We ran r2SCAN+rVV10 on the band of the antisymmetric C-H stretch of CH3 bonded to C (2 modes per cell) at the reacting site after the step O-MoCl4* + AlEt3 → O-MoEtCl3* + AlEt2Cl (earlier: MoCl5 binds at O-H and loses Cl as HCl) on α-cristobalite SiO2(101) with 4.9 single silanols per nm² (1.6 nm² cell) (remark: the product may have lower forms) and found that its average length of the bonds undergoing the stretching vibration is 1.093 Å and its Cartesian IFC between the bonded atoms in the bond direction is 29.8 eV/Å².